Formula	Symmetry	Functional	Formation energy from the elements [eV per atom]
LaYI2Cl4	R32	HSE06	-2.25
ordered TlIn0.5Al0.5P2	I-4, no. 82	r2SCAN	-0.20
HN2Re	P6_3mc, no. 186	r2SCAN+rVV10	-0.27
Ti2PTe2	P-3m1	r2SCAN+rVV10	-1.04
Cu3FeS4	I-42m, no. 121	r2SCAN	-0.41
Ba4Cu3O7	I-43m, no. 217	r2SCAN+U	-1.97
Ni13MnO14	P-1	r2SCAN+U	-1.28
CaF6Sr2	P-3m1, no. 164	r2SCAN+rVV10	-4.27
N3O2Zr4	R-3m, no. 166	r2SCAN	-2.42
Cu2Li2SiTe4	Pnma, no. 62	r2SCAN	-0.42
NbW3Mo2	Imma	r2SCAN	-0.06
barium superoxide (Ba(O2)2)	P6_3/mmc, no. 194	r2SCAN+rVV10	-1.29